Calculated properties

Calculations on the reaction SiH2Cl2(g) → SiH2Cl* + Cl* (dissociative adsorption) at the two atoms of one dimer (bare Si and bare Si) on 2×1-reconstructed Si(001), otherwise Cl-terminated (2.36 nm² surface cell) with transition-state theory on HSE06-D3(BJ)//r²SCAN+rVV10 with a CCSD(T) cluster correction (remark: r2SCAN+rVV10 missed its lab check on barriers) yield a log10 of the reaction rate per free site in s⁻¹ from the gas at 1 Torr and 400 °C of 3.7, a log10 of the reaction rate per free site in s⁻¹ from the gas at 1 Torr and 600 °C of 3.2, a log10 of the reaction rate per free site in s⁻¹ from the gas at 1 Torr and 800 °C of 2.9, a log10 of the reaction rate per free site in s⁻¹ from the gas at 1 Torr and 1000 °C of 2.7, a log10 k_ads→TS (k in s⁻¹) at 400 °C of 10.6 and a log10 k_ads→TS (k in s⁻¹) at 600 °C of 11.0. With transition-state theory on rev-vdW-DF2//r²SCAN+rVV10, we obtain for the etch step H(g) → H (on its neighbour O), with none of the surface's bonds parted (the first reaction of H• near the Si-O back bond of (*O)2(*S)SiF; S in place of one of the site's O neighbours) on α-cristobalite SiO2(101) with 4.9 single silanols per nm² (1.63 nm² cell) (remark: r2SCAN+rVV10 missed its lab check on barriers; another bond may react more easily; semilocal DFT tends to lower or remove radicals' barriers) a log10 of the reaction rate per free site (s⁻¹) from the gas at 1 Torr and 25 °C of -14.6, a log10 of the reaction rate per free site (s⁻¹) from the gas at 1 Torr and 250 °C of -6.2 and a log10 of the reaction rate per free site (s⁻¹) from the gas at 1 Torr and 600 °C of -1.7.